Calculated properties

Compound; Symmetry; experiment; Theory; Result
V6O7F5; P1; -; r²SCAN+U; magnetisation μ0M 0.66 T
SrCdSbH; P3m1; -; r2SCAN meta-GGA; E(VB) − E(VB−1) 0.00 eV
LaTa4O12; Im-3m; -; r2SCAN meta-GGA; net spin moment with SOC 0.99 μB per formula unit
Zr2MnZn; P4/mmm; -; r2SCAN meta-GGA; "unscreened intraband plasma energy 3.95 eV; smallest principal value of unscreened ħω_p 3.57 eV; ħω of the lowest plasmon 15.27 eV; Q_LSP (−ε′/ε″) at 633 nm 0.14; solar-weighted absorptance of an optically thick sample 43 %; T_lum (film thickness 10 nm) 28 %"
RbLiAc2S4; Cmcm; -; r²SCAN+rVV10; "Bader partial charge averaged over Rb sites 0.83 e; Bader partial charge averaged over Li sites 0.88 e; Bader partial charge averaged over Ac sites 2.06 e; Bader partial charge averaged over S sites -1.46 e"
PbO (lead monoxide); Imm2; PbO (phase not stated): refractive index = 2.61, size of the birefringence = 0.13; r²SCAN+rVV10 shifted to the HSE06 gap; "refractive index extrapolated to infinite wavelength 2.60; electronic dielectric constant 6.77; refractive index at 589 nm 2.92; birefringence Δn at long wavelengths 0.156; birefringence value (Δn) at λ = 589 nm 0.287; lowest photon energy with direct absorption coefficient α_dir ≥ 1 μm⁻¹ 2.29 eV"
ZrSe2Br2; P-1; -; r²SCAN+rVV10; "distance between nearest selenium atoms 2.32 Å; Zr–Br nearest-neighbor distance 2.72 Å"
AuZnAl; Fddd; -; r2SCAN meta-GGA; "Au 5d PDOS at EF (states/eV/Au atom) 0.063; Zn 3d PDOS at EF (states/eV/Zn atom) 0.008; Al 3p PDOS at EF (states/eV/Al atom) 0.40"